Simulation summary

We ran DFT-r2SCAN on an In atom (bonded to 5 O; 3.93 Å from the defect) at interstitial H (charge +1; as a hydroxyl; nearest metals Ga at 2.5 Å, Zn at 2.5 Å, Zn at 2.7 Å, Ga at 2.8 Å and Ga at 3.0 Å) in amorphous InGaZnO4 (remark: such values missed their lab check, which had only other elements; a learned potential made the glass; includes a lasting rearrangement of the glass) and found that its quadrupole coupling constant C_Q of ¹¹⁵In is -194 MHz and its EFG asymmetry parameter η is 0.67.